Calculated properties

## Sr2IrPtCN [F222]
r²SCAN results
remark: doubtful: the cell and its end members may not have kept one structure
mixing energy relative to Sr2IrPtN2 and Sr2IrPtC2 in the Pmmm structure: -52.86 meV atom⁻¹